{"compound": "PtSe2", "space_group": "R-3m", "method": "HSE06, on the structure from r2SCAN+D4", "ion-clamped dielectric constant from the HSE06 hybrid functional": 11.02}
{"compound": "VO2F", "space_group": "Cc", "method": "HSE06, on the structure from r2SCAN", "ion-clamped dielectric constant from the HSE06 hybrid functional": 3.78}
{"compound": "MgGeTe₂", "space_group": "R3̄m, #166", "method": "HSE06, on the structure from r2SCAN+rVV10", "ion-clamped dielectric constant from the HSE06 hybrid functional": 15.69}
{"compound": "PtGeSe", "space_group": "P213", "method": "HSE06, on the structure from r2SCAN+rVV10", "ion-clamped dielectric constant from the HSE06 hybrid functional": 18.37}
{"compound": "Sn₄Si₂TeSe₂S₅", "space_group": "P1, #1", "method": "HSE06, on the structure from r2SCAN+rVV10", "ion-clamped dielectric constant from the HSE06 hybrid functional": 8.12}
{"compound": "zinc-blende GeSi", "space_group": "F-43m", "method": "HSE06, on the structure from r2SCAN+rVV10", "ion-clamped dielectric constant from the HSE06 hybrid functional": 12.26}
{"compound": "pyrochlore Y2Ti2O7", "space_group": "Fd-3m", "method": "HSE06, on the structure from HSEsol", "ion-clamped dielectric constant from the HSE06 hybrid functional": 4.85}
{"compound": "Cu₂MgTiO₄", "space_group": "P2/m, #10", "method": "HSE06, on the structure from r2SCAN+U", "ion-clamped dielectric constant from the HSE06 hybrid functional": 5.41}